ordered Si0.5Ge0.5 [Pmma, orthorhombic] ((2+2) SL) was studied in LDA, where its atomic volume equals 20.8 Å³/atom. Within PBE, HfTiGe2 [Amm2] is found to have an atomic volume of 17.7 Å³/atom. Within rev-vdW-DF2, a sheet of GeC (two layers, parallel, C over C) is found to have a theoretical electronic band gap of 1.32 eV. Within r2SCAN+D3(BJ), a freestanding sheet of SnZnTe2 (two stacked monolayers, same orientation, tellurium over hollow sites) (remark: doubtful) is found to have an EA of 5.59 eV.